{"formula": "gaseous MnF2", "case": "name: manganese difluoride", "xc": "binary-encounter-Bethe (BEB) theory on Hartree-Fock orbitals with an ωB97M-V threshold", "remark": "not checked against measurements; Hartree-Fock's electronic state may differ from DFT's", "total ionization cross section at an incident electron energy of 12 eV [Å²]": 0.00742, "total ionization cross section at an incident electron energy of 15 eV [Å²]": 0.0755, "total ionization cross section at an incident electron energy of 20 eV [Å²]": 0.783, "total ionization cross section at an incident electron energy of 30 eV [Å²]": 2.28, "total ionization cross section at an incident electron energy of 50 eV [Å²]": 3.86, "total ionization cross section at an incident electron energy of 70 eV [Å²]": 4.56}